First-principles data

Crystal; Symmetry; System; Method; Result
ZnCdHg2Te4; R3m; -; r2SCAN+rVV10; bulk elastic modulus 45 GPa
B7O2N5F2; P21/m; -; hybrid DFT (HSE06); calculated energy gap 5.9 eV
CrRe3N2; Amm2; -; DFT (r2SCAN); bulk elastic modulus 304 GPa
(001)-oriented Ni8GeSi7 surface; P-1; NSP calculation; DFT (r2SCAN); specific surface energy 1.9 J/m²
NbSc4C4; C2/m; -; DFT (r2SCAN); bulk elastic modulus 154 GPa
monoclinic ScBiO3; -; -; r2SCAN+rVV10; "rigidity modulus 64 GPa; Young modulus 160 GPa"
Cd5I8; P2/m; -; r2SCAN+rVV10; atomic volume 38 Å^3/atom
KYZn4P4; P-3m1; -; hybrid DFT (HSE06); calculated energy gap 0.8 eV
Re2GaAlSi2; P4mm; -; r2SCAN, under hydrostatic pressure; bulk modulus under hydrostatic pressure 223 GPa
K2BeSiS4; C2; -; DFT (r2SCAN); formation energy -1.3 eV per atom
V2ScSr2TlO10; P-1; -; DFT (r2SCAN); formation energy -2.8 eV per atom
(20-21)-oriented TaNi2Si surface; P63/mmc; NSP calculation; DFT (PBEsol); specific surface energy 2.9 J/m²
Ni2HfSi2; I4/mmm; -; DFT (r2SCAN); "rigidity modulus 86 GPa; Young modulus 224 GPa"
(20-21)-oriented AlPaC2 surface; P3m1; -; DFT (r2SCAN); specific surface energy 1.2 J/m²
Zn3Pd4Ca2; Cmce; -; DFT (r2SCAN); formation energy -0.7 eV per atom
(0001)-oriented Ni5As4S2 surface; P-3m1; NSP calculation; DFT (r2SCAN); WF 5.9 eV